Calculated properties

Calculations on the Al2InZn2(100) surface (I4/mmm) (film 7.9 angstroms in thickness) with r²SCAN yield an average nearest-neighbor distance ⟨dNN⟩ of 2.603 angstrom, a height difference between the highest and lowest nuclei in the film of 5.964 angstrom and a minimum interatomic distance of 2.404 angstrom. Calculations on Cu3Co7 (Amm2) with PET-OMat-S (machine-learned potential) yield a Hill-averaged shear modulus GH of 74.22 GPa, a Young's modulus E in the Hill approximation of 195.4 GPa, an ω_max(Γ) of the simulation cell of 275.2 cm^-1, a νH of 0.316, a polycrystalline longitudinal sound velocity of 5.538 km s⁻¹ and a transverse sound velocity vt of the polycrystalline aggregate of 2.872 km s⁻¹. With PBEsol, we obtain for the neutral O interstitial (O_{i}) in BeSrAsH (P4/nmm) (pure-element reservoirs, 32-atom supercell) an energy of formation of -3.50 eV. With r²SCAN, we obtain for a neutral Cs interstitial in CsRbH2 (P4/mmm) (32-atom cell) a total spin moment per cell of 1 μ_B and a largest local magnetic moment (spin contribution) of 0.088 μ_B. Calculations on CdSnO3 (P21/m) with MACE-MPA-0 (machine-learned potential) yield a V/N of 15.6 Å³ per atom. With r²SCAN, we obtain for neutral antisite Si on the S sublattice (SiS) in Sc3SiS2 (Immm) (30-atom supercell) a density of electronic states g(E) within roughly 0.4 eV on either side of the Fermi level of 0.247 states/eV per atom. Calculations on Pt substituting for Hf (12-fold site) in Hf5Te4 (I4/m) (6.67% Pt) with PBEsol yield a density of electronic states g(E) within roughly 0.4 eV on either side of the Fermi level of 0.548 states/eV per atom. Calculations on Pt4SnS3Se7 (P3m1) with r²SCAN+D3(BJ) yield a calculated maximum gap around the Fermi energy of 0.289 eV and a calculated energy gap between occupied and unoccupied states of 0.289 eV. With r²SCAN, we obtain for a Cd-on-Au substitution (CdAu) in Zn3AuBa2 (Fmmm) (1 of 4 replaced) a density of electronic states g(E) within roughly 0.4 eV on either side of the Fermi level of 0.714 states/eV per atom. With HSEsol, we obtain for the (010) surface of PbCd3Se2Te2 (Amm2) (5.0 Å film) an electron affinity of 4.07 eV. With LDA, we obtain for the (100) surface of SrIn2I4 (C2/m) (12.2 Å film) an electron affinity of 3.43 eV. Calculations on an Al-on-Ge substitution (AlGe) in BeNa2GeSe4 (I-4) (1 of 4 replaced) with r²SCAN yield an a-axis lattice constant of 6.599 angstrom, a cell length c of 8.811 angstrom, a mean dopant-site bond length (CN = 4) of 2.381 angstrom and a relative variation of the volume per atom of -0.821 %.